Compound, Space group, System, Functional, Remark, Result
3C-SiC, -, -3% (001) biaxial strain, EDIP (force field), -, E_strain 27.51 meV per atom; avg. in-plane stress (+ = tension) -14.79 GPa
rhombohedral ordered Mg₀.₅Zn₀.₅O, R3̄m, +2% uniaxial strain parallel to [0001], rigid-ion Morse (force field), -, E_strain 3.279 meV per atom; longitudinal stress in uniaxial tension (+) or compression (−) 5.711 GPa
beta-GaSe, -, +1% (0001) biaxial strain, PBE+D3(BJ), -, E_strain 1.561 meV per atom; avg. in-plane stress (+ = tension) 1.092 GPa
tetragonal Ni₃Fe₂Mn, P4/mmm, +0.8% (001) biaxial strain, PET-OMat-S (machine-learned potential), -, E_strain 0.606 meV per atom; avg. in-plane stress (+ = tension) 0.971 GPa
TaIr3O8, Cmmm, -0.75% uniaxial strain along [001], PBE, -, E_strain 0.630 meV per atom; longitudinal stress in uniaxial tension (+) or compression (−) -2.312 GPa
SnSb₂Te₄, -, "two-dimensional structure, ε_biax = -1.2% in plane", PBE, -, E_strain 2.581 meV per atom; mean normal membrane stress (tension positive) -1.262 N/m
monoclinic TaYO₄, P2₁, +2% (001) biaxial strain, PET-OMat-S+D3(BJ) (machine-learned potential), -, E_strain 10.23 meV per atom; avg. in-plane stress (+ = tension) 6.730 GPa
Cs2IBr, Fm-3m, "+1.6% biaxial strain in the (001) plane, other dimensions held", SevenNet-0 (machine-learned potential), -, E_strain 1.495 meV per atom; avg. in-plane stress (+ = tension) 0.324 GPa
InAl3P2As2, Pmm2, "+1.6% uniaxial strain along [100], other dimensions held", MACE-MPA-0 (machine-learned potential), -, E_strain 2.562 meV per atom; longitudinal stress in uniaxial tension (+) or compression (−) 2.172 GPa
BaNi2As2, C2/m, +1% biaxial strain in the (001) plane, CHGNet 0.3.0 (machine-learned potential), -, E_strain 0.332 meV per atom; avg. in-plane stress (+ = tension) 0.091 GPa
tetragonal Hf₂PbBaO₆, P4/mmm, -2% (001) biaxial strain, LDA, -, E_strain 16.10 meV per atom; avg. in-plane stress (+ = tension) -9.692 GPa
zinc-blende ZnTe, -, -1% (001) biaxial strain, PET-OMat-S (machine-learned potential), -, E_strain 0.981 meV per atom; avg. in-plane stress (+ = tension) -0.538 GPa
Pb5SSe4, I4/mmm, -2.25% biaxial strain in the (110) plane, MACE-MPA-0 (machine-learned potential), -, E_strain 11.45 meV per atom; avg. in-plane stress (+ = tension) -2.932 GPa
vacancy-ordered double perovskite PbCs₂Cl₆, -, +0.75% uniaxial strain parallel to [111], PBE, -, E_strain 0.024 meV per atom; longitudinal stress in uniaxial tension (+) or compression (−) 0.090 GPa
hexagonal ordered V₅Sn₁.₅Si₁.₅, P6̄2m, -3.6% (101̄0) biaxial strain, r²SCAN, doubtful, E_strain 20.77 meV per atom
CdZn2O3, Cmc21, +1% biaxial strain in the (001) plane, MACE-MPA-0 (machine-learned potential), -, E_strain 1.372 meV per atom; avg. in-plane stress (+ = tension) 1.585 GPa
Pt₂SnSe₆, -, "two-dimensional structure, ε_biax = +2% in plane", PBEsol, -, E_strain 8.474 meV per atom; mean normal membrane stress (tension positive) 1.663 N/m
monoclinic HfCdSi₂O₇, C2, -2.4% (100) biaxial strain, PET-OMat-S (machine-learned potential), -, E_strain 9.585 meV per atom; avg. in-plane stress (+ = tension) -5.151 GPa
trigonal Mn₈Zr₃Si, P3m1, +1.2% uniaxial strain parallel to [0001], CHGNet 0.3.0 (machine-learned potential), -, E_strain 0.747 meV per atom; longitudinal stress in uniaxial tension (+) or compression (−) 1.397 GPa
orthorhombic MgLiN, -, -1.5% (100) biaxial strain, PBEsol, -, E_strain 3.608 meV per atom; avg. in-plane stress (+ = tension) -3.549 GPa
Hg2CuTi-type CoTi₂Si, -, -1% (001) biaxial strain, MACE-MPA-0 (machine-learned potential), -, E_strain 1.140 meV per atom; avg. in-plane stress (+ = tension) -1.312 GPa
MgCdSn2O6, R3, +2% uniaxial strain along [1-100], MACE-MPA-0 (machine-learned potential), -, E_strain 2.836 meV per atom; longitudinal stress in uniaxial tension (+) or compression (−) 3.622 GPa
trigonal ZnGeN₂, P3m1, +1.6% (101̄0) biaxial strain, PET-OMAD-S+D3(BJ) (machine-learned potential), -, E_strain 5.292 meV per atom; avg. in-plane stress (+ = tension) 4.608 GPa
rhombohedral MnCoO₃, R3̄, -1.5% uniaxial strain parallel to [0001], PET-OMat-S (machine-learned potential), -, E_strain 1.305 meV per atom; longitudinal stress in uniaxial tension (+) or compression (−) -2.691 GPa